DFT results

r2SCAN gives Sr2ZnAl7 (P-4m2) a density of 3.27 g cm⁻³, an energy relative to competing phases of 18 meV per atom, a cohesive energy of 3.29 eV/atom and a DOS at EF of 0.21 per eV per atom.
r2SCAN gives CaZn2O3 (Cmc2_1, #36) a formation energy per atom of -2.12 eV/atom.
r2SCAN+U predicts that infinite-layer BaCuO2 has a maximum atomic magnetic moment μ_max of 0.52 μB, a saturation magnetization of 0.00 T and a ferromagnetic stabilization energy relative to the lowest competing magnetic order of -105 meV per magnetic atom.
r2SCANh predicts that LiBiO3 (Pccn, #56) has a computed energy gap of 1.53 eV. Measurements on it find an optical gap of 1.7 eV (diffuse reflectance).